| Formula | Symmetry | Method | Remark | Average electron effective mass [m_0] |
|---|---|---|---|---|
| TlBa2O3Br | P4/nmm | HSE | - | 0.28 |
| ordered Mg0.25Zn0.75S0.5Te0.5 | R3m | r2SCAN+SOC | - | 0.18 |
| SnAlNaS4 | I-4 | r²SCAN | - | 0.49 |
| Mg2CdZnSeS3 | Cm | r²SCAN | - | 0.22 |
| La2Lu2S4TeSe | C2 | r²SCAN | - | 0.56 |
| NaAsS2 | R-3m | LDA | - | 0.22 |
| MgGa2Se4 | P-42m | MS2 | - | 0.18 |
| Cd2BeS2Se | I-4m2 | r²SCAN | - | 0.19 |
| BaSrAl4O8 | P1 | MS0 | - | 0.44 |
| CuRb5SbAs | R3m | rev-vdW-DF2 | - | 0.17 |
| BiZnAsSe | R3m | optB88-vdW | doubtful: the gap is so narrow that the bands may be inverted | 0.43 |
| Mg3Zn2S3Se2 | Cm | BLYP | - | 0.19 |
| In5As2P3 | R3m | r²SCAN | - | 0.04 |
| CdKPO4 | I-4 | r²SCAN | - | 0.56 |
| ordered Mg0.5Cd0.5Se0.5S0.5 | P1 | WC | - | 0.15 |
| Ca3NSb | P63/mmc | r²SCAN | - | 0.45 |
| Ga2SeTe2 | Imm2 | r²SCAN | doubtful | 0.16 |
| NbLaCa2O6 | C2/m | r²SCAN | - | 0.94 |
| ordered Zn0.25Mg0.75Se0.25Te0.25S0.5 | Pmm2 | r2SCAN+D4 | - | 0.25 |
| In2TlCsCl4 | P2/m | TASK | - | 0.52 |
| KRbCsAt3 | C2/m | optB88-vdW | - | 0.28 |
| MgGa2SnAs4 | I-42m | TM | - | 0.06 |
| ordered Cs0.25Rb0.5K0.25I | Cmmm | EV93 | - | 0.38 |
| Tl2MnSnS4 | I-42m | GGA-PBEsol | - | 0.37 |